Simulation summary

formula, case, functional, remark, thermodynamic threshold (T = 0 K) [eV]
gas-phase dissociative electron attachment e⁻ + Sn(OH)(acac) → Sn(OH) + acac⁻, acac: acetylacetonato, B2GP-PLYP-D3(BJ)//ωB97X-D3(BJ), not checked against measurements, 1.25
the gas-phase ion-pair formation e⁻ + GeMe(OMe)2 → Ge(OMe)2⁺ (rearranged) + CH3⁻ + e⁻, -, r2SCAN-D4//ωB97X-D3(BJ), not checked against measurements, 9.91
gas-phase ion-pair formation e⁻ + GeH2Ph → GeHPh⁺ + H⁻ + e⁻, -, PBE0-D3(BJ)//ωB97X-D3(BJ), not checked against measurements, 9.60
the gas-phase dissociative electron attachment e⁻ + MgMe(OH) → MgMe + OH⁻, -, ωB97M-V//ωB97X-D3(BJ), not checked against measurements, 3.07
the gas-phase ion-pair formation e⁻ + Sn(NMe2)3 → Sn(NMe2)2⁺ + NMe2⁻ + e⁻, -, PBE0-D3(BJ)//ωB97X-D3(BJ), not checked against measurements, 7.38
gas-phase DEA reaction Ir(O)H + e⁻ → IrO⁻ + H, -, r2SCAN-D4//ωB97X-D3(BJ), not checked against measurements, 1.11
gas-phase dissociative ionization e⁻ + AlH2Ph → AlHPh⁺ + H + 2 e⁻, -, B2GP-PLYP-D3(BJ)//ωB97X-D3(BJ), not checked against measurements, 9.95
gas-phase dissociative ionization e⁻ + SnEt2Cl2 → SnEtCl2 + C2H5⁺ + 2 e⁻, -, B2GP-PLYP-D3(BJ)//ωB97X-D3(BJ), not checked against measurements, 10.75
"dissociative (e,2e) ionization of gas-phase InH3(CO) to CO⁺ and neutral InH3", -, ωB97M-V//ωB97X-D3(BJ), not checked against measurements, 14.43
the gas-phase dissociative electron attachment e⁻ + Be(OH)2 → Be(OH)⁻ + OH, -, ωB97M-V//ωB97X-D3(BJ), not checked against measurements, 5.10
gas-phase negative ion formation via e⁻ + CrO2Cl2 → CrO2Cl + Cl⁻, -, B2GP-PLYP-D3(BJ)//ωB97X-D3(BJ), not checked against measurements; the double hybrid and the other functionals disagree; spin-contaminated, 2.78
Cl-atom loss on electron ionization of gaseous SeCl4 (products: SeCl3⁺ + Cl + 2 e⁻), -, r2SCAN-D4//ωB97X-D3(BJ), not checked against measurements, 10.13
gas-phase ion-pair formation e⁻ + GaCl2(NHtBu) → GaCl2⁻ + NHtBu⁺ (rearranged) + e⁻, -, PBE0-D3(BJ)//ωB97X-D3(BJ), not checked against measurements, 5.28
gas-phase dissociative ionization e⁻ + TaCl4(OMe) → TaCl4⁺ + OCH3 + 2 e⁻, -, ωB97M-V//ωB97X-D3(BJ), not checked against measurements, 11.20
gas-phase dissociative electron attachment e⁻ + IrCp(C2H4)(CO) → Ir(C2H4)(CO)⁻ + Cp, -, PBE0-D3(BJ)//ωB97X-D3(BJ), not checked against measurements, 2.51
gas-phase dissociative electron attachment e⁻ + ZnH(SiMe3) → Zn(SiMe3) + H⁻, -, r2SCAN-D4//ωB97X-D3(BJ), not checked against measurements, 2.44